DFT-PBEsol gives BaSr3Ca4Sn4 in Pm (remark: doubtful: the gap is so narrow that the bands may be inverted) a mean electron effective mass of 0.17 electron masses.
DFT-r2SCAN gives Bi1 Br2 I4 Na2 Tl1 in P1 (remark: doubtful) a mean electron effective mass of 0.87 electron masses.
DFT-r2SCAN gives InGaAlP2As in Cm a mean electron effective mass of 0.14 electron masses.
DFT-r2SCAN gives Lu1 O6 Sc3 in P3m1 a mean electron effective mass of 1.10 electron masses.